Computed values

- TaNi3Al2 (space group P4/mmm): DFT-LDA computed energy band gap 0.00 eV
- monoclinic ZnWO₄ (space group P2₁/c), (010)-oriented surface, 4.7 Å thick film: HSE06 hybrid DFT (remark: doubtful: the cells may differ in a second way, such as a distortion that only some of them made, so their differences needn't come from the stated change) computed energy band gap 4.48 eV
- tetragonal Ti₄NbRu₅ (space group P4/mmm): HSE06 hybrid DFT computed energy band gap 0.00 eV
- tetragonal BPSe₄ (space group I4̄), (100)-oriented surface, 5.6 Å thick film: HSE06 hybrid DFT computed energy band gap 2.21 eV
- monoclinic Cd₄S₃Te (space group Cm): BLYP computed energy band gap 0.50 eV
- tetragonal Rh₄Ni₂In₂BC (space group I4/mmm): DFT (PBEsol) computed energy band gap 0.00 eV
- rhombohedral Sc₂SbS (space group R3m): HSEsol computed energy band gap 0.00 eV
- Li2AcBS4 (space group I-42m), (100) surface, 15.8 Å film: HSE06 hybrid DFT computed energy band gap 2.81 eV